DFT results

| formula | symmetry | case | method | remark | result | measured |
|---|---|---|---|---|---|---|
| Ba2CuO3 | Immm | substitutional lanthanum impurity at the barium site (La_Ba), sublattice concentration 1/10 | r2SCAN+SOC | doubtful: the average over energy may be far from the value at the Fermi level itself, and can even change the other way | density of states within about 0.4 eV of the Fermi level 0.159 states/eV per atom | - |
| Ir5Co4(100) surface | I4/mmm | 7.8-Å-thick slab | PBEsol | not the ground state | work function 4.7 eV | - |
| Pb6S5Te | C2/m | - | r²SCAN | - | formation energy -0.6 eV per atom | - |
| Cd3HgTe4 | I-42m | substitutional antimony impurity at the tellurium site (Sb_Te), sublattice concentration 1/16 | HSE06 | doubtful: it includes the strain energy of another functional's geometry | substitution energy 1.8 eV | - |
| Co5Cu2Al7 | P4/mmm | - | SevenNet-l3i5 (machine-learned potential) | - | shear modulus (Hill average) 58.58 GPa; Young's modulus (Hill average) 156.7 GPa; elastic constant C11 220.9 GPa; elastic constant C12 143.0 GPa; elastic constant C13 140.9 GPa; elastic constant C33 174.4 GPa | - |
| BaSrCa2Sn2 | Pmn21 | - | r²SCAN | - | computed band gap 0.6 eV | - |
| thortveitite-type In2Ge2O7 | C2/m | - | DSH | - | computed widest gap near the Fermi level 5.302 eV; computed gap between filled and empty levels 5.302 eV | band gap 4.43 eV |
| Sn4GeTe5 | R-3m | (11-20) surface, 4.4 Å film | r²SCAN | - | computed smallest direct gap 0.744 eV | - |